Calculated properties

Task: estimate the PET-OMat-S (machine-learned potential) result for rock-salt chromium monocarbide.
Answer: Voigt–Reuss–Hill shear modulus 178.3 GPa, modulus of elasticity (Hill average) 442.9 GPa, elastic modulus C11 587.9 GPa, elastic modulus C12 134.3 GPa, elastic modulus C44 151.8 GPa and Poisson's ratio (Voigt–Reuss–Hill average) 0.241

Task: estimate the PET-OMat-S (machine-learned potential) result for the gadolinium ruthenium iron silicide Gd₂Ru₃Fe₃Si₄ (P2/m).
Answer: Voigt–Reuss–Hill shear modulus 78.66 GPa and modulus of elasticity (Hill average) 200.5 GPa

Q: What does PET-MAD-S 1.6 (machine-learned potential) give for the strontium hafnium chloride SrHfCl₂ (P-3m1)?
A: The Voigt–Reuss–Hill shear modulus is 35.14 GPa, the modulus of elasticity (Hill average) is 83.52 GPa, the elastic modulus C11 is 105.4 GPa, the elastic modulus C12 is 33.77 GPa, the elastic modulus C13 is 16.47 GPa and the elastic modulus C33 is 70.44 GPa.

Task: estimate the PET-OMAD-S (machine-learned potential) result for Hg4CdSeTe4 (R3m).
Answer: Voigt–Reuss–Hill shear modulus 11.90 GPa, modulus of elasticity (Hill average) 32.62 GPa, elastic modulus C11 62.72 GPa, elastic modulus C12 33.93 GPa, elastic modulus C13 29.35 GPa and elastic modulus C33 67.32 GPa

Q: What does MACE-MPA-0 (machine-learned potential) give for the palladium indium antimonide Pd₈In₃Sb (P-6m2)?
A: The Voigt–Reuss–Hill shear modulus is 21.84 GPa, the modulus of elasticity (Hill average) is 61.80 GPa, the elastic modulus C11 is 174.3 GPa, the elastic modulus C12 is 137.6 GPa, the elastic modulus C13 is 69.13 GPa and the elastic modulus C33 is 192.0 GPa.

Q: What does PET-MAD-S 1.6 (machine-learned potential) give for ordered Ga₀.₅Al₀.₅P (P3m1) (lattice parameters set to GaAlAs₂ values)?
A: The Voigt–Reuss–Hill shear modulus is 44.53 GPa, the modulus of elasticity (Hill average) is 103.3 GPa, the elastic modulus C11 is 115.9 GPa, the elastic modulus C12 is 25.33 GPa, the elastic modulus C13 is 11.29 GPa and the elastic modulus C33 is 127.9 GPa.

Task: estimate the rigid-ion Morse (force field) result for the magnesium zinc tin oxide MgZnSn₂O₆ (R3).
Answer: Voigt–Reuss–Hill shear modulus 64.35 GPa, modulus of elasticity (Hill average) 168.8 GPa, elastic modulus C11 288.2 GPa, elastic modulus C12 115.1 GPa, elastic modulus C13 81.43 GPa and elastic modulus C33 228.0 GPa

Q: What does MACE-MPA-0 (machine-learned potential) give for Ag2CdSiSe4 (Aem2)?
A: The Voigt–Reuss–Hill shear modulus is 11.56 GPa, the modulus of elasticity (Hill average) is 31.84 GPa, the highest Γ-point phonon frequency of the simulation cell is 374.7 cm⁻¹ and the energy relative to the I-4 ordering is 7.278 meV atom⁻¹.

Q: What does PBE give for AgAlSSe (R3m) (remark: doubtful)?
A: The Voigt–Reuss–Hill shear modulus is 13.42 GPa, the modulus of elasticity (Hill average) is 36.81 GPa, the elastic modulus C11 is 70.48 GPa, the elastic modulus C12 is 43.75 GPa, the elastic modulus C13 is 32.16 GPa and the elastic modulus C33 is 71.76 GPa.

Task: estimate the PET-OMat-S (machine-learned potential) result for ScNi₂Se₃F (P-6m2).
Answer: Voigt–Reuss–Hill shear modulus 33.75 GPa, modulus of elasticity (Hill average) 89.44 GPa, elastic modulus C11 140.2 GPa, elastic modulus C12 79.29 GPa, elastic modulus C13 53.25 GPa and elastic modulus C33 122.3 GPa

Q: What does LDA give for ordered HgSe₀.₅Te₀.₅ (P3m1) (lattice parameters set to Cd₂SeTe values) (remark: doubtful)?
A: The Voigt–Reuss–Hill shear modulus is 11.62 GPa, the modulus of elasticity (Hill average) is 32.71 GPa, the elastic modulus C11 is 74.43 GPa, the elastic modulus C12 is 55.93 GPa, the elastic modulus C13 is 44.80 GPa and the elastic modulus C33 is 92.01 GPa.

Q: What does PET-OMAD-S (machine-learned potential) give for pyrite-type germanium dioxide?
A: The Voigt–Reuss–Hill shear modulus is 150.9 GPa, the modulus of elasticity (Hill average) is 379.2 GPa, the elastic modulus C11 is 456.0 GPa, the elastic modulus C12 is 161.1 GPa, the elastic modulus C44 is 153.2 GPa and the Poisson's ratio (Voigt–Reuss–Hill average) is 0.256.
In the lab, GeO2 (amorphous) shows a Poisson's ratio of 0.21. In the lab, GeO2 (amorphous, glass) shows a Young's modulus of 43.3 GPa. In the lab, GeO2 (tetragonal, P42/mnm) shows a shear modulus of 150 GPa.

Task: estimate the PET-OMat-S (machine-learned potential) result for the lanthanum gadolinium hydride LaGdH₆ (R-3m).
Answer: Voigt–Reuss–Hill shear modulus 35.28 GPa, modulus of elasticity (Hill average) 91.74 GPa, elastic modulus C11 163.7 GPa, elastic modulus C12 43.77 GPa, elastic modulus C13 20.77 GPa and elastic modulus C33 190.3 GPa

Q: What does SevenNet-0+D3(BJ) (machine-learned potential) give for ordered Sb₂Se₀.₅Te₂.₅ (P1)?
A: The Voigt–Reuss–Hill shear modulus is 12.20 GPa, the modulus of elasticity (Hill average) is 33.54 GPa, the Poisson's ratio (Voigt–Reuss–Hill average) is 0.374, the longitudinal acoustic velocity (polycrystalline average) is 3.044 km/s, the transverse acoustic velocity v_T in polycrystalline form is 1.365 km/s and the Debye temperature (elastic) is 146.7 K.

Task: estimate the PET-OMat-S+D3(BJ) (machine-learned potential) result for ordered GaTe₀.₅Se₀.₅ (P-6m2).
Answer: Voigt–Reuss–Hill shear modulus 16.97 GPa, modulus of elasticity (Hill average) 42.66 GPa, elastic modulus C11 77.74 GPa, elastic modulus C12 22.67 GPa, elastic modulus C13 11.46 GPa and elastic modulus C33 37.34 GPa

Q: What does PET-OMAD-S (machine-learned potential) give for zinc-blende Sn₀.₅Ge₀.₅?
A: The Voigt–Reuss–Hill shear modulus is 25.38 GPa, the modulus of elasticity (Hill average) is 64.97 GPa, the elastic modulus C11 is 72.35 GPa, the elastic modulus C12 is 37.69 GPa and the elastic modulus C44 is 32.77 GPa.